r2SCAN+rVV10 predicts that Mg/Ta co-substituted wurtzite AlN with cation-site fractions of 16.7% Mg and 8.33% Ta (biaxially strained (-2%) (0001) film, single Al36Mg8Ta4N48 SQS, coherent polarization reversal through the layered hexagonal phase) (remark: this method missed its lab check; real films switch at far lower fields) has an intrinsic coercive field from the maximum slope of the switching path, forward of 39.8 MV/cm and an intrinsic E_c from the steepest slope of the path (backward) of 38.3 MV/cm.

CCSD(T)//ωB97X-D3(BJ) predicts that LaO(OH)(g) dissociating to LaO(g) and OH(g) (remark: not checked against measurements) has a bond dissociation energy D_0 of 4.65 eV.

PBEsol + Landauer transport gives the Σ7 (111) twist grain boundary in rock-salt TiN (remark: the same calculation in r2SCAN missed its lab check on pure metals' clean boundaries) a Sharvin-corrected specific resistance of 0.901 fΩ m², a mean probability of electron backscattering at the interface of 54.3 % and an area-normalised Landauer conductance, G/A of 0.6033 ×10¹⁵ S/m².

harmonic transition-state theory on optB88-vdW//rev-vdW-DF2 gives the reaction AlH3(N(CH3)3)* → AlH3* + N(CH3)3* on Al/Ni-terminated NiAl(110) precovered with 4.3 CO per nm² (0.94 nm² surface supercell) (remark: the same calculation in rev-vdW-DF2 missed its lab check on clean surfaces' barriers; may be too fast, as any rise to the separated fragments isn't counted) a log10(k_f/s⁻¹) at 200 °C of 4.5, a log10(k_f/s⁻¹) at 300 °C of 6.1, a log10(k_f/s⁻¹) at 400 °C of 7.3 and a log10 of the reactive uptake coefficient at 300 °C, excluding site blocking by the layer of 0.0.

r2SCAN+rVV10 gives w-GaN with 18.8% Si and 6.25% compensating vacancies on the cation sublattice (0 GPa, Ga36Si9N48 quasirandom supercell, single configuration) (remark: this method missed its lab check) an ε_∞ perpendicular to c of 5.05 and a high-frequency dielectric constant parallel to the c axis of 5.19.

r2SCAN molecular dynamics predicts that a recoiling As atom in GaAs (space group F-43m) (bonded to 4 Ga, 144-atom cell at 0 K, kicked along [-0.08 -1 -0.75], 33° from pointing at a bonded neighbour, on a line that passes 0.6 Å from the As atom 4.0 Å ahead, one trajectory after a recoil of 24.8 eV) has a recoil atom kinetic energy after 674.97 fs of 0.33 eV and a recoil atom kinetic energy after 1012.47 fs of 0.19 eV.

rev-vdW-DF2 gives the reaction CH3C(O)NCH2* → CH3C(O)NCH* + H* on Cu(111) a transition-state C–H bond length for the bond being broken of 1.76 Å, an absolute value of the transition-state imaginary frequency, frozen slab of 942 1/cm, a Q_ads^TS (Bader, net) of -0.76 e and a zero-point energy correction to the forward activation energy of -0.18 eV.

HISS gives substitutional N at the O site in low-density amorphous InGaZnO4 (ρ = 5.53 g/cm³) (O site with bonds of 1.82 Å to Zn, 1.90 Å to Ga, and 2.21 and 2.49 Å to In before substitution) (remark: a learned potential made the glass; not checked against measurements, and a related check on crystals missed; a single hole may be bound too weakly; one site in one model) a transition level ε(0/+) measured down from the CBM of 2.68 eV, a transition level ε(−/0) measured down from the CBM of 1.46 eV, a transition level ε(0/+) measured from the VBM of 0.62 eV and a transition level ε(−/0) measured from the VBM of 1.85 eV.